3C-silicon carbide, N on the C site adjacent to a Si monovacancy, 3C stacking, S = 1 center with charge -1, roughly C_3v-symmetric by PBEsol on HSE06 geometries (remark: such values missed their lab check; not corrected for spin contamination) -> zero-field splitting D (spin-spin part only) 1772 MHz, size of the zero-field splitting E (spin-spin part only) 0.00 MHz